Pt₄Y₃La₂ (111) surface [P2₁/c, #14] | r2SCAN | surface energy 1.11 J/m²
BaZr5O11 [P21/c], (100) surface | r2SCAN | surface energy 1.11 J/m²
Sn₁₆InBe₁₅P₃₂ (110) surface [P4̄, #81] | r2SCAN | surface energy 0.91 J/m²
Ga₃Sc₅ (011) surface [Pbam, #55] | r2SCAN+rVV10 (remark: perhaps lowered by a distortion) | surface energy 1.67 J/m²
Sm₂SrSe₄ (211) surface [I4̄2d, #122] | r2SCAN+rVV10 | surface energy 0.83 J/m²
FeCo6Ga5 [P-3m1], (0001) surface | r2SCAN | surface energy 1.74 J/m²
SnNa₂Se₃ (102̄) surface [P2₁/c, #14] | r2SCAN+rVV10 (remark: perhaps lowered by a distortion) | surface energy 0.35 J/m²
NbN [Fm-3m], (210) surface | r2SCAN (remark: perhaps lowered by a distortion) | surface energy 1.71 J/m²
Hf4Ru5In [P4/mmm], (110) surface | r2SCAN | surface energy 2.45 J/m²
Ti4BN2 [Cmcm], (131) surface | r2SCAN | surface energy 2.41 J/m²
V₇Ta₃Si₆ (112̄0) surface [P6̄2m, #189] | r2SCAN | surface energy 2.72 J/m²
Ta2CuGa3 [P63/mmc], (10-11) surface | r2SCAN | surface energy 1.93 J/m²
CdMg₂SeS₂ (110) surface [Cmc2₁, #36] | r2SCAN+rVV10 | surface energy 0.60 J/m²
Ni₃La₃Si₇ (010) surface [Amm2, #38], no spin | r2SCAN | surface energy 1.27 J/m²
LiSbO3 [R3c], (01-12) surface | r2SCAN+rVV10 (remark: may be polar) | surface energy 1.75 J/m²
murdochite-type MnNi₆O₈ (311) surface | r2SCAN+U (remark: may be polar) | surface energy 1.87 J/m²
ordered Ta₀.₅Nb₂.₅C₂ (112̄) surface [C2/m, #12] | r2SCAN | surface energy 2.17 J/m²
SmNi2Sn2 [P21/m], (100) surface, no spin | r2SCAN | surface energy 1.14 J/m²
Ru₉CoTc₃ (100) surface [Pm, #6] | r2SCAN | surface energy 2.32 J/m²
bismuth ruthenate (331) surface [Fd3̄m, #227] | r2SCAN | surface energy 0.93 J/m²
Lu3Cu3Ga8 [Immm], (100) surface | r2SCAN | surface energy 1.17 J/m²
Hf₃Sr₂O₈ (311̄) surface [C2/m, #12] | r2SCAN | surface energy 0.90 J/m²
GdNi9In2 [P4/mbm], (100) surface | r2SCAN | surface energy 1.85 J/m²
BaMnAs₂O₈ (101) surface [C2/m, #12] | r2SCAN+U | surface energy 0.73 J/m²